Simulation summary

At the r2SCAN+SOC level, a neutral missing Ga atom in GaAg2GeTe4 [I-4, No. 82] (supercell size: 32 atoms, reference: pure elements) (remark: doubtful: it includes the strain energy of another functional's geometry) shows a defect formation energy of 0.11 eV.
According to SevenNet-0 (machine-learned potential), a neutral Bi vacancy in Na3Ba3PBi2 [P31m] (27-atom cell, from the pure elements) has a defect formation energy of 1.76 eV.
At the PBEsol level, a neutral missing Ti atom (site 2 of 2) in Ti3HfN4 [I4/mmm, No. 139] (supercell size: 32 atoms, reference: pure elements) shows a defect formation energy of 3.47 eV.
According to SOGGA, a neutral Mo-on-Ta antisite in TaMo4 [I4/mmm] (25-atom cell, Ta-rich) (remark: doubtful: it includes the strain energy of another functional's geometry) has a defect formation energy of 0.79 eV.
At the r2SCAN level, a neutral missing C atom in VZr3C2 [P6_3/mmc, No. 194] (supercell size: 36 atoms, reference: pure elements) (remark: not the ground state; doubtful: the cells may differ in a second way, such as a distortion that only some of them made, so their differences needn't come from the stated change) shows a defect formation energy of 1.91 eV.
At the r2SCAN level, a neutral Pt antisite on the Co site in PtCo4Nb [F-43m, No. 216] (supercell size: 24 atoms, reference: pure elements) shows a defect formation energy of 0.03 eV.
According to PBEsol, a neutral Zn vacancy (5-fold site) in Ca2Zn3Ga4Sn [P-4m2] (30-atom cell, from the pure elements) has a defect formation energy of 0.86 eV.
At the LDA level, a neutral missing As atom (site 1 of 6) in GaIn6PAs6 [Imm2, No. 44] (supercell size: 28 atoms, reference: pure elements) shows a defect formation energy of 2.30 eV.
According to MACE-MPA-0 (machine-learned potential), a neutral missing Ge atom (site 11 of 11) in SnGe11Si4 [P1, No. 1] (supercell size: 32 atoms, reference: pure elements) has a defect formation energy of 2.26 eV.
According to MACE-MPA-0 (machine-learned potential), a neutral Zn vacancy in Rb2Zn2OS2 [C2/m] (28-atom cell, from the pure elements) has a defect formation energy of 2.95 eV.
At the PBEsol level, a neutral missing Ge atom in tetragonal GeP (in the germanium-rich limit, using a cell of 32 atoms) (remark: doubtful) shows a defect formation energy of 1.58 eV.
At the TM level, a neutral missing Ge atom (site 2 of 2) in Ga2Zn3Ge3N8 [P-4, No. 81] (supercell size: 32 atoms, reference: pure elements) (remark: doubtful: it includes the strain energy of another functional's geometry) shows a defect formation energy of 7.48 eV.
According to HSE06, a neutral Ti antisite on the Sn site in SnTi2 [I4/mmm, No. 139] (in the tin-rich limit, using a cell of 27 atoms) (remark: doubtful: it includes the strain energy of another functional's geometry) has a defect formation energy of 1.33 eV.
At the r2SCAN level, a neutral In interstitial in In9Sn2Bi [P4/mmm] (24-atom cell, from the pure elements) (remark: doubtful) shows a defect formation energy of 0.26 eV.
According to HSE06, a neutral missing Sc atom in Zn3Pt2Sc [P6/mmm, No. 191] (supercell size: 36 atoms, reference: pure elements) (remark: doubtful: it includes the strain energy of another functional's geometry) has a defect formation energy of 4.25 eV.
At the PBEsol level, a neutral missing Ni atom in HMnNiO3 [Cmc2_1, No. 36] (supercell size: 24 atoms, reference: pure elements) (remark: doubtful) shows a defect formation energy of 0.58 eV.
At the SevenNet-0 (machine-learned potential) level, a neutral Ga antisite on the Co site in Ga4CoBa [Pmma, No. 51] (supercell size: 24 atoms, reference: pure elements) shows a defect formation energy of 0.44 eV.
At the HSE06 level, a neutral Al-on-Rh antisite (site 1 of 2) in Ti6Rh7Al16 [Fm-3m] (29-atom cell, from the pure elements) (remark: doubtful: it includes the strain energy of another functional's geometry) shows a defect formation energy of 3.16 eV.
According to BEEF-vdW, a neutral missing Mo atom in MoHfSi4 [P4/mmm, No. 123] (supercell size: 24 atoms, reference: pure elements) (remark: doubtful: it includes the strain energy of another functional's geometry) has a defect formation energy of 4.23 eV.
At the PET-OMAD-S (machine-learned potential) level, a neutral As antisite on the In site (site 2 of 3) in AlGa3In3As7 [P1, No. 1] (supercell size: 28 atoms, reference: pure elements) shows a defect formation energy of 1.49 eV.
According to HSE06, a neutral missing In atom in AlInLa [Pnma, No. 62] (supercell size: 24 atoms, reference: pure elements) (remark: doubtful: it includes the strain energy of another functional's geometry) has a defect formation energy of 2.04 eV.
According to r2SCAN, a neutral missing Ir atom in Zn4Ir2Ca [I4/mmm, No. 139] (supercell size: 28 atoms, reference: pure elements) has a defect formation energy of 1.98 eV.
According to PET-MAD-S 1.6 (machine-learned potential), a neutral Sr antisite on the Mg site in In7MgSr2 [P-4m2, No. 115] (supercell size: 40 atoms, reference: pure elements) has a defect formation energy of 0.34 eV.
At the HSE06 level, a neutral Al vacancy (site 3 of 6) in PtNiCu2Al6 [P3m1] (30-atom cell, from the pure elements) (remark: doubtful: it includes the strain energy of another functional's geometry) shows a defect formation energy of 1.82 eV.